Computed values

Task: estimate the GGA-PBEsol result for WC-type NbN (space group P-6m2) (+1% uniaxial strain along [1-100]).
Answer: density of states within about 0.2 eV of the Fermi energy 0.119 states/eV per atom, strain energy per atom 1.610 meV per atom and axial stress under uniaxial loading (tensile positive) 5.030 GPa

Q: What does r²SCAN give for ordered HfGa0.5Al0.5 (space group Cmmm) (+2% biaxial strain parallel to (010))?
A: The density of states within about 0.2 eV of the Fermi energy is 0.709 states/eV per atom.

Task: estimate the DFT-LDA result for MnS (manganese sulfide) (space group P6_3/mmc) (remark: not the ground state; doubtful: it relaxed to a cell whose proportions differ from the given one's by over 8%).
Answer: density of states within about 0.2 eV of the Fermi energy 0.611 states/eV per atom, mean carrier speed at the Fermi energy 3.408 10⁵ m/s, spin polarisation in the vicinity of the Fermi level -21.01 % and largest local spin magnetic moment μ_spin 1.772 μB
When MnS (α, Fm-3m) is measured, the ordered moment is 5 μB (for Mn, 4.2 K).

Q: What does GGA-PBE give for ordered Zr0.25Hf0.75Si (space group Pmm2) (with the lattice vectors of ZrTi3Si4)?
A: The density of states within about 0.2 eV of the Fermi energy is 0.393 states/eV per atom.

Q: What does rSCAN give for CaZrPd2Pb intermetallic (space group Cmmm) (pressurized to 3 GPa)?
A: The density of states within about 0.2 eV of the Fermi energy is 0.475 states/eV per atom.

Task: estimate the DFT-LDA result for osbornite (TiN) ((001) plane strained biaxially by -4.5%, remaining dimensions unchanged).
Answer: density of states within about 0.2 eV of the Fermi energy 0.346 states/eV per atom, mean carrier speed at the Fermi energy 8.140 10⁵ m/s, strain energy per atom 115.6 meV per atom and mean in-plane stress (negative in compression) -49.87 GPa

Task: estimate the DFT-LDA result for Co2Pd intermetallic (space group P-3m1) (uniaxial strain ε = -0.75% along [0001]).
Answer: density of states within about 0.2 eV of the Fermi energy 0.931 states/eV per atom, mean carrier speed at the Fermi energy 3.553 10⁵ m/s, spin polarisation in the vicinity of the Fermi level -61.01 % and largest local spin magnetic moment μ_spin 1.780 μB

Task: estimate the GGA-PBEsol result for MgSiAs2 (space group R-3m) ((0001) plane strained biaxially by +3%, remaining dimensions unchanged).
Answer: density of states within about 0.2 eV of the Fermi energy 0.482 states/eV per atom, mean carrier speed at the Fermi energy 5.850 10⁵ m/s, strain energy per atom 18.91 meV per atom and mean in-plane stress (negative in compression) 5.021 GPa